Within DFT-r2SCAN, the point defect Mo_Ta (site 1 of 4) in Ta₄Ti₃SiC₄ in P3m1, No. 156 (site fraction 1/16) is found to have a density of states within about 0.4 eV of the Fermi level of 0.445 states/eV per atom. Within HISS, V5Ru6Zn in Cmmm is found to have a density of states within about 0.4 eV of the Fermi level of 0.692 states/eV per atom. Within DFT-HSE06, the point defect Ga_Ge in hexagonal CoMnGe (site fraction 1/12) is found to have a density of states within about 0.4 eV of the Fermi level of 0.287 states/eV per atom, a spin polarisation near the Fermi level of -27.22 %, a net spin moment of the cell of 56.57 μB and a largest spin moment on one atom of 3.908 μB. Zn₆CuIr in Pmm2, No. 25 was studied in vdW-DF-cx, where its density of states within about 0.4 eV of the Fermi level equals 0.291 states/eV per atom. Within DFT-r2SCAN, Ga₂Pd₅Ba in Immm, No. 71 is found to have a density of states within about 0.4 eV of the Fermi level of 0.298 states/eV per atom. Within WC, the (100) face of Cu₂Ti in Cmcm, No. 63 (11.8 Å slab) is found to have a density of states within about 0.4 eV of the Fermi level of 0.953 states/eV per atom. Within DFT (LDA), NbSi4C5 in P3m1 is found to have a density of states within about 0.4 eV of the Fermi level of 0.242 states/eV per atom. Within DFT-PBEsol, the point defect Li_Ni (next to 3 Co and 9 Ni) in Ni₄Co₂Fe in R3m, No. 160 (x_Li = 6.25%) is found to have a density of states within about 0.4 eV of the Fermi level of 1.140 states/eV per atom, a spin polarisation near the Fermi level of -52.92 %, a net spin moment of the cell of 31.77 μB and a largest spin moment on one atom of 2.440 μB. Within r2SCAN+SOC, the point defect Ag_Pd in Ni₃PdSc₄ in R3̄m, No. 166 (site fraction 1/4) is found to have a density of states within about 0.4 eV of the Fermi level of 0.660 states/eV per atom. Within rev-vdW-DF2, the point defect Cᵢ⁰ in Ta₂HfC₂ in Immm, No. 71 (cell size N_atoms = 35) is found to have a density of states within about 0.4 eV of the Fermi level of 0.328 states/eV per atom. Within DFT-r2SCAN, the point defect Fe_Ta in Ta₄N₅ in I4/m, No. 87 (site fraction 1/16) is found to have a density of states within about 0.4 eV of the Fermi level of 0.183 states/eV per atom, a spin polarisation near the Fermi level of -7.96 %, a net spin moment of the cell of 3.343 μB and a largest spin moment on one atom of 3.218 μB. Cu₂CoRuTi₄ in P4mm, No. 99 was studied in DFT-PBEsol, where its density of states within about 0.4 eV of the Fermi level equals 0.888 states/eV per atom, its spin polarisation near the Fermi level equals -7.09 % and its largest spin moment on one atom equals 0.992 μB.